Computed values

am-InGaZnO4, O atom (bonded to 2 Ga and 2 Zn; 2.48 Å from the defect) at interstitial H (charge -1; as H on metal; nearest metals In at 2.1 Å, In at 2.1 Å, Zn at 2.7 Å, Ga at 2.7 Å and In at 2.7 Å)
functional: DFT-r2SCAN
remark: such values missed their lab check; a learned potential made the glass; usually not the lowest form at this charge
electric quadrupole coupling constant C_Q of the O-17 nucleus: -3.42 MHz
EFG asymmetry parameter η: 0.75